Calculated properties

crystal & space group & system & theory & remark & result \\
\hline
cubic Ti$_3$Cu$_2$O & P4$_1$32 & neutral missing copper atom ($\mathrm{V_{Cu}}$), 24-atom cell, from the pure elements & MACE-MPA-0 (machine-learned potential) & - & formation energy 1.85 eV \\
(100)-oriented tetragonal FeIr$_2$Pt surface & I-4m2 & 7.6 Å film & DFT (r2SCAN) & - & work function 5.17 eV \\
Fe3In2Si3 & P-1 & - & hybrid DFT (HSE06) & - & density 7.337 g/cm³; mean distance to the nearest neighbour 2.329 Å; lattice constant a 4.767 Å; lattice constant b 6.652 Å; lattice constant c 7.668 Å; mean distance from In to its 13 nearest neighbours 2.852 Å \\
triclinic Y$_6$As$_2$SbBi$_3$ & P-1 & lanthanum substitutional on yttrium ($\mathrm{La_{Y}}$) (next to 3 As and 3 Bi), 1 in 18 & HISS & - & density of states within about 0.4 eV of the Fermi level 0.087 states/eV per atom \\
(100)-oriented tetragonal FeCo$_8$ surface & I4/mmm & 3.7 Å film & PET-OMat-S (machine-learned potential) & - & surface energy 2.54 J/m2 \\
tetragonal Zr$_4$Sn$_4$Fe$_2$CoNi & P4 & - & PET-OMat-S (machine-learned potential) & - & volume 18.1 Å³/atom \\
orthorhombic In$_7$Sn$_5$ & Pmm2 & - & HISS & - & density of states within about 0.4 eV of the Fermi level 0.406 states/eV per atom \\
monoclinic In$_2$Sb$_4$Te$_9$ & Cm & ultrathin sheet, 1 layer & r2SCAN+D3(BJ) & doubtful & electron affinity 4.60 eV \\